{"compound": "lone Ta adatom on otherwise adsorbate-free α-Al2O3(0001)", "method": "r2SCAN+rVV10", "minimum adatom–O distance at the TS of the lowest-barrier hop [angstrom]": 2.07, "height h at the TS of the most favorable hop, above the top atom of the clean surface [angstrom]": 1.66, "q_Bader(TS), lowest-barrier hop [e]": 0.40, "absolute Hirshfeld spin moment of the adatom at the saddle point of the easiest hop [μ_B]": 2.74}
{"compound": "isolated Re adatom on siloxane-terminated α-quartz SiO2(0001)", "method": "r2SCAN+rVV10", "remark": "the adatom is metastable, as it's lower once it enters or rearranges the surface", "d(ad–O), shortest, most stable site [angstrom]": 3.51, "Δz from the clean surface's topmost atom, at the most stable binding site [angstrom]": 2.93, "Bader charge at the most stable site [e]": 0.05, "abs(ms) of the adatom from Hirshfeld partitioning, lowest-energy adsorption site [μ_B]": 4.98}